Computed values

According to PW91, the (100) surface of Li3PS4 in I-42m (13.9 Å film) has an electron affinity (EA) of 3.63 eV.

According to HSE06+D3(BJ), selenium substituting for sulfur in a sheet of SnS2 (1 in 24) has an electron affinity (EA) of 5.03 eV.